Computed values

gaseous RhBr(CO)2 (name: bromodicarbonylrhodium) was studied in ωB97M-V//ωB97X-D3(BJ), where its Rh 4d share of the extra electron's orbital in the relaxed anion equals 45 %, its C 2p share of the extra electron's orbital in the relaxed anion equals 16 %, its C 2s share of the extra electron's orbital in the relaxed anion equals 16 %, its Br 4p share of the extra electron's orbital in the relaxed anion equals 9 %, its O 2p share of the extra electron's orbital in the relaxed anion equals 7 % and its share of the extra electron's orbital in the relaxed anion that lies outside the free atoms' occupied shells equals 7 %.
Within ωB97M-V//ωB97X-D3(BJ), gaseous Rh(acac)(CO) (name: (acetylacetonato)(carbonyl)rhodium) is found to have a Rh 4d share of the extra electron's orbital in the relaxed anion of 63 %, a Rh 5s share of the extra electron's orbital in the relaxed anion of 16 %, a O 2p share of the extra electron's orbital in the relaxed anion of 9 %, a C 2p share of the extra electron's orbital in the relaxed anion of 4 % and a root-mean-square radius of the extra electron's orbital in the relaxed anion of 1.6 Å.